{"formula": "amorphous SiO2 with 4.1×10¹⁴ OH/cm²", "case": "reaction O-H* + Ru(EtCp)(dmpd) → O-Ru(EtCp)* + Hdmpd (Ru(EtCp)(dmpd) = (2,4-dimethylpentadienyl)(ethylcyclopentadienyl)ruthenium) at a full inhibitor layer of bis(dimethylamino)dimethylsilane (bound by SiMe2(NMe2)2 + H* → SiC4H12N* + C2H7N; 2.1 per nm²), less one molecule per cell,, surface cell area 1.45 nm², p = 10 Pa", "xc": "transition-state theory on rev-vdW-DF2//r²SCAN+rVV10", "remark": "not checked against measurements; from a constrained structure, not a true saddle; one patch of a glass that a learned potential made; the reference layer relaxed to a lower form; the slab has a lower form; with estimated vibrations", "Arrhenius parameter E_a for the rate constant from the adsorbed state at 250 °C [eV]": 1.13, "common logarithm of the forward reaction rate coefficient (per second, from the adsorbed state) at 250 °C": 2.5, "common logarithm of the rate coefficient for the reverse process (per second) at 250 °C": 12.1, "log10 of the reaction probability at 250 °C": -10.9}